Calculated properties

Within PBE0-D3(BJ)//ωB97X-D3(BJ), the gas-phase silylation PtCl2(CO)2 + Si2H6 → Pt(SiH3)Cl(CO)2 + SiH3Cl (remark: not checked against measurements; a far lower saddle may exist) is found to have an enthalpy of the singlet transition state for step 1 of 2 relative to the separated reactants at 298 K of 103.8 kJ/mol.

the gas-phase ligand exchange NiCp2 + Al(CH3)3 → Ni(CH3)Cp + Al(CH3)2Cp was studied in r2SCAN-D4//ωB97X-D3(BJ) (remark: not checked against measurements; one step's saddle wasn't found in DFT), where its TS enthalpy at 298 K vs. separated reactants (triplet path, step 1 of 2) equals 25.3 kJ/mol.

the gas-phase reaction Hf(N(CH3)2)4 + cyclo[NHSiH2NHSiH2] → Hf(NHSiH2NHSiH2N(CH3)2)(N(CH3)2)3 (second reactant: a molecular model of a silazane ring of two Si; surface modeled: silicon nitride) was studied in ωB97M-V//ωB97X-D3(BJ) (remark: not checked against measurements; a structure keeps a stray imaginary mode), where its enthalpy of the singlet transition state for step 2 of 2 relative to the separated reactants at 298 K equals -78.6 kJ/mol.

the gas-phase silylation PtCl2(CO)2 + SiH4 → Pt(SiH3)Cl(CO)2 + HCl was studied in PW6B95-D3(BJ)//ωB97X-D3(BJ) (remark: not checked against measurements), where its enthalpy of the singlet transition state for step 2 of 2 relative to the separated reactants at 298 K equals 95.7 kJ/mol.

the gas-phase ligand exchange RhF6 + AlCl3 → RhClF5 + AlCl2F was studied in r2SCAN-D4//ωB97X-D3(BJ) (remark: not checked against measurements; a lower saddle may exist), where its transition-state enthalpy at 298 K (relative to the separated reactants, quartet path, step 1 of 2) equals -75.4 kJ/mol.

the ligand-exchange pathway from Rh(CH2CHCH2)(CO)2 + Si2H6 to RhH(CO)2 + CH2CHCH2SiH2SiH3 in the gas phase was studied in PBE0-D3(BJ)//ωB97X-D3(BJ) (remark: not checked against measurements; a lower saddle may exist), where its enthalpy of the singlet transition state for step 1 of 2 relative to the separated reactants at 298 K equals -7.4 kJ/mol.

Within ωB97M-V//ωB97X-D3(BJ), the gas-phase ligand exchange WH2Cp2 + AlH3 → WH3Cp + AlH2Cp (remark: not checked against measurements; strong spin-orbit coupling is left out) is found to have a TS enthalpy at 298 K vs. separated reactants (triplet path, step 1 of 2) of 87.9 kJ/mol.

the vapor-phase ligand redistribution MoF6 + Al(N(CH3)2)3 → Mo(N(CH3)2)F5 + Al(N(CH3)2)2F was studied in ωB97M-V//ωB97X-D3(BJ) (remark: not checked against measurements), where its enthalpy of the singlet transition state for step 2 of 2 relative to the separated reactants at 298 K equals -118.5 kJ/mol.

Within r2SCAN-D4//ωB97X-D3(BJ), the ligand-exchange pathway from Hf(CH3O)4 + AlH3 to HfH(CH3O)3 + AlH2(CH3O) in the gas phase (remark: not checked against measurements) is found to have an enthalpy of the singlet transition state for step 2 of 2 relative to the separated reactants at 298 K of -94.5 kJ/mol.

Within r2SCAN-D4//ωB97X-D3(BJ) (ωB97X-V for some structures), the ligand-exchange pathway from MoF6 + TiCl4 to MoClF5 + TiCl3F in the gas phase (remark: not checked against measurements) is found to have an enthalpy of the singlet transition state for step 1 of 2 relative to the separated reactants at 298 K of 36.3 kJ/mol.

Within r2SCAN-D4//ωB97X-D3(BJ), the protolytic elimination of HI from MoO2I2 + N2H4 to form MoO2(NH2NH)I in the gas phase (remark: the same calculation in ωB97M-V missed its lab check on activation energies) is found to have an enthalpy of the singlet transition state for step 1 of 2 relative to the separated reactants at 298 K of -12.9 kJ/mol.

the gas-phase reaction Hf(CH3O)(MeCp)2(CH3) + cyclo[OSiH2OSiH2] → Hf(OSiH2OSiH2OCH3)(MeCp)2(CH3) (second reactant: a molecular model of a siloxane ring of two Si; surface modeled: silica) was studied in PW6B95-D3(BJ)//ωB97X-D3(BJ) (remark: not checked against measurements), where its enthalpy of the singlet transition state for step 2 of 2 relative to the separated reactants at 298 K equals -104.5 kJ/mol.

the gas-phase reaction Si(OCH3)3(CH2CH2CH3) + Si(NH2)4 → Si(NH2)(OCH3)2(CH2CH2CH3) + Si(NH2)3(OCH3) (second reactant: a molecular model of an amino group; surface modeled: silicon nitride) was studied in PW6B95-D3(BJ)//ωB97X-D3(BJ) (remark: not checked against measurements; a lower saddle may exist), where its enthalpy of the singlet transition state for step 2 of 2 relative to the separated reactants at 298 K equals 66.7 kJ/mol.

the reaction MoO2I2(g) + Si2H6(g) → MoO2(SiH3)I(g) + SiH3I(g) was studied in r2SCAN-D4//ωB97X-D3(BJ) (remark: not checked against measurements; DFT didn't confirm the whole path; part of the path wasn't followed, so the barrier may be higher), where its Δ‡H at 298 K referenced to the separated reactants (singlet reaction path) equals 131.6 kJ/mol.

the gas-phase ligand-exchange reaction Co(CH2CHCH2)(CO)3 + SiH3N(CH3)2 → Co(N(CH3)2)(CO)3 + SiH3CH2CHCH2 was studied in r2SCAN-D4//ωB97X-D3(BJ) (remark: not checked against measurements; part of the path wasn't followed, so the barrier may be higher), where its Δ‡H at 298 K referenced to the separated reactants (singlet reaction path) equals 177.9 kJ/mol.

Within CCSD(T)//ωB97X-D3(BJ), the oxidative addition reaction IrCl3 + H2 → IrH2Cl3 in the gas phase (remark: the same calculation in ωB97M-V missed its lab check on activation energies; DFT didn't confirm the whole path; strong spin-orbit coupling is left out; its basis overbinds saddles with such heavy atoms, so the barrier is probably too low) is found to have an enthalpy of the singlet transition state for step 2 of 2 relative to the separated reactants at 298 K of -41.0 kJ/mol.